α-cristobalite SiO₂(101) terminated by 4.9 non-geminal single silanol groups per nm², reaction O-MoOCl3* + H2O + H2O → O-MoOCl2(OH)* + HCl + H2O (co-reactant's ligand exchange; following O-H* + MoOCl4 → O-MoOCl3* + HCl; the grafted Mo is bonded to one O of the surface), 1.63 nm² surface cell by r²SCAN+rVV10 -> zero-point correction to the co-adsorption energy of both molecules before reaction 0.23 eV, zero-point correction to the reaction energy (from the separated reactants to the separated products) -0.07 eV